Experimentally, unstrained MnSi (B20, P213) has a saturation moment per atom of 0.2 μB (spontaneous moment per Mn; helimagnetic in zero field). With DFT (PBEsol), we obtain for B20 MnSi (P2₁3, cubic) (+1.5% uniaxial strain along [001]) a total magnetic moment per atom of 0.46 μB per atom.
Calculations on rhombohedral C₆H₁₈B₃Cl₆N₃Si₃ (R3c, rhombohedral) with DFT-LDA yield a calculated lowest direct bandgap of 5.157 eV.